Computed values

When NH$_{3}$* dissociation to NH$_{2}$* + H* at the (10$\bar{1}$1) surface of ruthenium is calculated with harmonic transition-state theory on optB88-vdW//rev-vdW-DF2 (remark: the same calculation in rev-vdW-DF2 missed its lab check on barriers), the 200 °C forward rate constant, log10(k/s⁻¹) is 3.6, the 300 °C forward rate constant, log10(k/s⁻¹) is 5.0, the 400 °C forward rate constant, log10(k/s⁻¹) is 6.1, the log10(k$_{rev}$/s⁻¹) at 300 °C, per site at unit coverages is 1.6 and the log10 of the reactive sticking probability at 300 °C is -0.3.

When the reaction MoO(CH3)Cl2* → MoO(CH3)Cl* + Cl* on Mo(110) is calculated with harmonic transition-state theory on RPBE//rev-vdW-DF2 (remark: a bond is so stretched that an adsorbate may be little more than its pieces), the 200 °C forward rate constant, log10(k/s⁻¹) is 10.7, the 300 °C forward rate constant, log10(k/s⁻¹) is 11.0 and the 400 °C forward rate constant, log10(k/s⁻¹) is 11.2.